tetragonal (P42/nmc) Hf0.5Zr0.5O2 with uncompensated vacancies on 3.12% of the O sites, clamped to the polar phase's (111) plane at -2% biaxial strain, in its own lowest orientation, one quasi-random Hf16Zr16O62 cell
functional: r2SCAN+rVV10
remark: the tetragonal cell is distorted, and is tetragonal only on average; the atoms moved further after the cell was relaxed, which leaves some stress
density: 8.337 g/cm³
effective polar phonon frequency: 218 cm-1

P21/c monoclinic phase of ZrO2 with In dopants at 12.5% of cation sites and charge-neutralizing O vacancies at 3.12% of sites, zero stress, one Zr28In4O62 special quasirandom structure (SQS)
functional: r2SCAN+rVV10
density: 5.872 g/cm³
effective polar phonon frequency: 344 cm-1

polar orthorhombic (Pca21) ZrO2 with La on 12.5% of the cation sites and compensating vacancies on 3.12% of the O sites, (111) film at 0% biaxial strain, one quasi-random Zr28La4O62 cell
functional: r2SCAN+rVV10
remark: the polar phase is strongly distorted
density: 6.038 g/cm³
effective polar phonon frequency: 263 cm-1

w-GaN:Er with Er at 8.33% of cation sites, zero stress, one Ga44Er4N48 special quasirandom structure (SQS)
functional: r2SCAN+rVV10
density: 6.491 g/cm³
effective polar phonon frequency (perpendicular to c): 539 cm-1
effective polar phonon frequency (along c): 502 cm-1

monoclinic (P21/c) ZrO2 with Ca on 6.25% of the cation sites and compensating vacancies on 3.12% of the O sites, stress-free, one quasi-random Zr30Ca2O62 cell
functional: r2SCAN+rVV10
density: 5.580 g/cm³
effective polar phonon frequency: 343 cm-1

MoSi2 in I4/mmm, randomly distributed Mo vacancies, 5.8 defects per 100 lattice sites, i.e. 17% of the Mo sublattice
functional: PBEsol
density: 5.74 g/cm³
volume change from the perfect crystal with as many sites (uncertain by 0.5 points or more): -1.5 %

w-GaN:Lu with Lu at 41.7% of cation sites, zero stress, one Ga28Lu20N48 special quasirandom structure (SQS)
functional: r2SCAN+rVV10
density: 7.989 g/cm³
effective polar phonon frequency (perpendicular to c): 499 cm-1
effective polar phonon frequency (along c): 433 cm-1

polar orthorhombic (space group No. 29) HfO2 co-substituted with Al (12.5% of cation sites) and Si (6.25% of cation sites) plus compensating O-site vacancies (3.12% of O sites), zero stress, one Hf26Al4Si2O62 special quasirandom structure (SQS)
functional: r2SCAN+rVV10
density: 9.235 g/cm³
effective polar phonon frequency: 285 cm-1

solid Hf(C6H10NO)2(NEt2)2 (C6H10NO has SMILES CN=C(C)C=C(C)[O-]), molecular crystal, space group C2/c, 2 formula units per primitive cell, hypothetical packing copied from the Zr analogue
functional: rev-vdW-DF2
density: 1.509 g/cm³
lattice constant along the unique axis: 15.269 Å

P42/nmc tetragonal ZrO2 containing 6.25% silicon on the metal sites, Zr30Si2O64 SQS supercell, one configuration, matched to the polar phase's (001) plane at -1% biaxial strain, own lowest-energy orientation
functional: r2SCAN+rVV10
remark: the tetragonal cell is distorted, and is tetragonal only on average
density: 5.943 g/cm³
effective polar phonon frequency: 253 cm-1

w-ZnO:Cd with Cd at 25% of cation sites, (0001)-oriented film at +3% biaxial strain, single Zn36Cd12O48 special quasirandom structure
functional: r2SCAN+rVV10
density: 6.003 g/cm³
effective polar phonon frequency (perpendicular to c): 371 cm-1
effective polar phonon frequency (along c): 318 cm-1

C-substituted ZrO2 (monoclinic, P21/c) with a C cation fraction of 12.5%, zero stress, one Zr28C4O64 special quasirandom structure (SQS)
functional: r2SCAN+rVV10
density: 5.317 g/cm³
effective polar phonon frequency: 373 cm-1

polar Pca2₁ HfO2 with anion-site N at 3.12% and charge-compensating O vacancies at 1.56% of the O sites, +2% biaxially strained (111) film, modeled with a cell of Hf32O61N2
functional: r2SCAN+rVV10
density: 10.244 g/cm³
effective polar phonon frequency: 289 cm-1

w-AlN:Y with Y at 16.7% of cation sites, (0001)-oriented film at -3% biaxial strain, single Al40Y8N48 special quasirandom structure
functional: r2SCAN+rVV10
density: 3.873 g/cm³
effective polar phonon frequency (perpendicular to c): 624 cm-1
effective polar phonon frequency (along c): 563 cm-1

monoclinic (P21/c) Hf0.5Zr0.5O2 with Mg on 3.12% of the cation sites and compensating vacancies on 1.56% of the O sites, clamped to the polar phase's (001) plane at -2% biaxial strain, in its own lowest orientation, one quasi-random Zr16Hf15MgO63 cell
functional: r2SCAN+rVV10
density: 7.984 g/cm³
effective polar phonon frequency: 366 cm-1

monoclinic (P21/c) HfO2 with B on 6.25% of the cation sites and compensating vacancies on 1.56% of the O sites, stress-free, one quasi-random Hf30B2O63 cell
functional: r2SCAN+rVV10
density: 9.673 g/cm³
effective polar phonon frequency: 357 cm-1